## amorphous SiOCN network in which 11% of the atoms are hydrogen (simulation cell Si$_{40}$O$_{40}$N$_{18}$C$_{10}$H$_{14}$), reaction Si-C + HF → Si-F + H-C of one molecule with one Si-C bond, at one 1.98 Å bond picked for a low transition state, with the attacked Si bonded to 2 O, 1 N and 1 C, and the leaving C to 2 H and 2 Si at angles of 97°, 109° and 140° to the bond
PBE0-D3(BJ) on r2SCAN+rVV10 geometries results
remark: not checked against measurements; the glass is a bond-switching model
energy of the unreacted molecule adjacent to the bond vs. the isolated molecule and guest-free glass: -0.52 eV

## amorphous Hf2Si2O5N2, reaction Si-O + H2O → Si-OH + H-O of one molecule with one Si-O bond, at one 1.64 Å bond picked for a low transition state, with the attacked Si bonded to 3 O and 1 N, and the leaving O to 1 Si and 2 Hf at angles of 90° and 138° to the bond
r2SCAN on r2SCAN+rVV10 geometries results
remark: not checked against measurements; a learned potential made the glass; other bonds change too; the search is unsure in glasses with a metal
energy of the unreacted molecule adjacent to the bond vs. the isolated molecule and guest-free glass: -0.64 eV

## Si$_{27}$C$_{18}$O$_{45}$H$_{54}$ model of organosilicate glass (SiCOH) with a methyl-to-silicon ratio of 2:3, reaction Si-O + HBr → Si-Br + H-O of one molecule with one Si-O bond, at one 1.65 Å bond picked for a low transition state, with the attacked Si bonded to 3 O and 1 C, and the leaving O to 2 Si at an angle of 127° to the bond
r2SCAN+rVV10 results
remark: not checked against measurements; the glass is a bond-switching model
energy of the unreacted molecule adjacent to the bond vs. the isolated molecule and guest-free glass: -0.15 eV

## hydrogenated amorphous silicon carbonitride (SiCN:H) with 39% H (modelled as Si36N22C28H54), reaction Si-N + HF → Si-F + H-N of one molecule with one Si-N bond, at one 1.73 Å bond picked as typical, with the attacked Si bonded to 1 H and 3 N, and the leaving N to 3 Si at angles of 100° and 131° to the bond
rev-vdW-DF2 on r2SCAN+rVV10 geometries results
remark: not checked against measurements; the glass is a bond-switching model
energy of the unreacted molecule adjacent to the bond vs. the isolated molecule and guest-free glass: -0.55 eV